Calculated properties

isolated Co adatom on Mo(110) whose top layer contains Zr at a fraction of 1/4; transition-state theory on PBEsol with r²SCAN+rVV10's prefactor (remark: not checked against measurements; functionals disagree on its spin; the added element's arrangement is assumed); rate per path of hopping in the easiest direction (25 °C) 1.9e-08 s⁻¹; rate per path of hopping in the easiest direction (100 °C) 0.00023 s⁻¹; rate per path of hopping in the easiest direction (250 °C) 10 s⁻¹; rate per path of hopping in the easiest direction (400 °C) 3900 s⁻¹
aqueous etch step in which HF breaks the Si-O bond of the Ti-silicate cluster SiF3-OTi(OH)3, 3 extra explicit H2O, [etchant] = 1 M, associative pathway; ωB97M-V/SMD//B3LYP-D4 (remark: this method missed its lab check; includes the metal's uptake of water; the metal may hold too few waters; forms with a further bridge, which can be much lower, were left out); Gibbs energy of the third intermediate relative to the separated reactants (adduct, 25 °C) -17.7 kJ/mol; Gibbs energy of the fourth intermediate relative to the separated reactants (adduct, 25 °C) -10.3 kJ/mol; Gibbs energy of the fifth transition state relative to the separated reactants (Si-O breaks, 25 °C) 4.5 kJ/mol; Gibbs energy of the product complex relative to the separated reactants (25 °C) -15.4 kJ/mol
the reaction MoO(HCl)(NH2)Cl3* → MoO(NH2)Cl3* + HCl* on Mo/N-terminated β-Mo2N(001); harmonic transition-state theory on optB88-vdW//rev-vdW-DF2 (remark: the same calculation in rev-vdW-DF2 missed its lab check on barriers; only an estimate, as no saddle converged); log10 of the forward rate constant in s⁻¹ (200 °C) 10.2; log10 of the forward rate constant in s⁻¹ (300 °C) 10.6; log10 of the forward rate constant in s⁻¹ (400 °C) 10.8; log10 of the backward rate constant in s⁻¹ (300 °C, per site at unit coverages) -7.9
initially bare tetragonal SrTiO3(001), TiO2-ended, after replacing 9.9 O per nm² by S, reaction O(surface) + H2S(g) → S(surface) + H2O(g), surface area of 1.21 nm² per cell; RPBE//r²SCAN+rVV10 (remark: not checked against measurements; a rebuilt layer, which a real surface needn't reach); mean reaction energy (from zero up to this coverage) 0.03 eV; mean reaction energy (from 7.4 per nm² up to this coverage) -0.08 eV
[HfCl3(H2O)4]⁺ in aqueous solution, heptacoordinate PBP geometry, S = 0; B3LYP-D4/C-PCM with no outer waters; shortest bond length from Hf to Cl 2.449 Å; longest bond length from Hf to Cl 2.486 Å; shortest bond length from Hf to water 2.221 Å; longest bond length from Hf to water 2.285 Å
boron nitride (P63mc), wurtzite-type, stretched along [10-10] with transverse and shear stresses relaxed to zero; RPBE; true tensile stress (at 1% tensile strain) 8.54 GPa; true tensile stress (at 2.5% tensile strain) 20.6 GPa; true tensile stress (at 5% tensile strain) 38.1 GPa; true tensile stress (at 7.5% tensile strain) 52.2 GPa; true tensile stress (at 8.8% tensile strain) 57.1 GPa; true tensile stress (at 10% tensile strain) 61.3 GPa
4H-carborundum (P63mc), O(i)–Ga(Si) pair, ground-state configuration in each charge state; DFT-HSE06 (remark: not checked against measurements); transition level above the valence band top at a hydrostatic volume change of -1.5% (+1/0) 0.522 eV; transition level above the valence band top at a hydrostatic volume change of +1.5% (+1/0) 0.507 eV; transition level above the valence band top at -2% biaxial strain in the (001) plane (+1/0) 0.426 eV; transition level above the valence band top at +2% biaxial strain in the (001) plane (+1/0) 0.356 eV; transition level above the valence band top at -1% strain under uniaxial stress along [100] in the most favourable orientation (+1/0) 0.435 eV; transition level above the valence band top at +1% strain under uniaxial stress along [100] in the most favourable orientation (+1/0) 0.459 eV
the gas-phase reaction Mn(SiH3)(CO)5 → Mn(CO)5 + SiH3; a collision-limit estimate on PBE0-D3(BJ) (remark: not checked against measurements); log10 of an upper bound on the high-pressure rate constant in s⁻¹ (200 °C) -8.7; log10 of an upper bound on the high-pressure rate constant in s⁻¹ (300 °C) -4.0; log10 of an upper bound on the high-pressure rate constant in s⁻¹ (400 °C) -0.6
hafnium zirconate (Pc), v(O)–Y(Hf) pair, polar orthorhombic phase, Hf and Zr in alternate (001) planes, charge 0, spin 1/2, on the O site with 2 Hf and 1 Zr at a mean 2.11 Å, about C1 symmetry, nucleus: Zr with 6 O at 2.03 to 2.22 Å, with the most spin; r²SCAN on HSE06 geometries (remark: the isotropic part is numerically unsure by about 3 MHz; the isotropic part lacks core polarization; in a test radical the isotropic part was over 25% off the all-electron value); isotropic ⁹¹Zr hyperfine coupling a -80.7 MHz
substitutional Ti_Si in an a-HfO2/a-SiO2 stack between TiN(001) electrodes with an O excess of 1.7 nm⁻², 2.8 Å from the electrode's outer plane at interface 2 (with the amorphous SiO2), at a site bonded to 4 O, 8.6×10¹³ per cm²; DFT-PBEsol (remark: one site in one model; only its sign was checked against measurements); shift of the electron barrier (positive if the effective work function rises) 0.09 eV
Ge monovacancy in the vicinity of the Si0.75Ge0.25(110)/SiO2 interface with Si0.75Ge0.25 epitaxially strained to Si, 4.8 Å from interface 1 on the Si0.75Ge0.25 side, at a site with 1 Ge and 3 Si nearest neighbours; TASK (remark: one site in one model; a nearby site is lower; a lower state of another sort isn't counted; the carrier is trapped on other atoms nearby; the same calculation in HSE06 missed its lab check); transition level above valence band of Si0.75Ge0.25 (0/-1) 0.27 eV
V-for-Si substitution in the near-interface region of SiO2 on polar-oriented 4H-SiC, site bound to 4 C in 4H-SiC, 1.3 Å from interface 2, where its (000-1) carbon face meets SiO2; DFT-HSE06 (remark: one site in one model); effective correlation energy U (charge 0) 1.24 eV